formula  space group  case  functional  remark  result
SnGaSr  P63/mmc, #194  (0001)-oriented surface, top layer Sr, then Sn  r2SCAN  -  E_vac − E_F 3.08 eV
Sr2CoP2O8  P21/c, #14  (100)-oriented surface, top layer O, then Sr, from the bulk band edges  HSE06  -  conduction band minimum below the vacuum level 1.11 eV
Er4Pt9Al24  P-1  (100) surface, ending in Al over ErPt3Al7  r2SCAN  -  directionally averaged tensile surface stress 2.2 N/m
Pr2MoB2O9  P-1  O vacancy, site 2i at 0.36 0.06 0.38  DD-RSH-CAM  further charges may be stable; 4f levels left out  (2+/1+) defect level above the top of the valence band 3.21 eV; (2+/1+) defect level below the bottom of the conduction band 3.24 eV; (1+/0) defect level above the top of the valence band 4.41 eV; (1+/0) defect level below the bottom of the conduction band 2.03 eV
βII-ZnLi2SiO4  -  (110)-oriented surface, top layer Zn, then O, from the bulk band edges  r2SCAN  -  E_vac − E_VBM 6.32 eV
SnMnBiO6  P42nm, #102  (210)-oriented surface, top layer 4 O, then O, BiMnSnO (out of BiMnSnO2) and 3 O, from the bulk band edges  r2SCAN  -  E_vac − E_VBM 6.42 eV
perovskite CaCsF3  -  H_i center  DD-RSH-CAM  -  (1+/1-) defect level above the top of the valence band 8.94 eV; (1+/1-) defect level below the bottom of the conduction band 3.96 eV
Au3Sc  Pmmn, #59  (010)-oriented surface, top layer a half-occupied layer of ScAu, then 2 Au  r2SCAN  -  surface formation energy 1.27 J/m²
InGaZnO4  P2/m  N on O's site next to Sn on In's site, an ordered alloy  HSE06  N_O–Sn_In(+5) may not be converged; N_O(+5) may not be converged  association energy (p-type limit, E_F = E_v, positive = bound) -1.47 eV
cristobalite-type BPO4  -  (112)-oriented surface, top layer a half-occupied layer of O, then 2 O and BP, from the bulk band edges  r2SCAN  -  conduction band minimum below the vacuum level 2.25 eV
orthorhombic V2O5  Pmmn, #59  Li_i center  r2SCAN+rVV10 with HSE06 band edges  further charges may be stable  (1+/0) defect level above the top of the valence band 2.83 eV; (1+/0) defect level below the bottom of the conduction band 0.43 eV
Ti2PtBa4O10  Cmce, #64  V_O center, 8f site at (0, 0.23, 0.35), most favorable growth conditions for the defect  r2SCAN with HSE06 band edges  further charges may be stable  E_form at the VBM (q = +2) -1.36 eV; E_form at the VBM (q = +1) 0.94 eV; E_form at the VBM (q = 0) 3.30 eV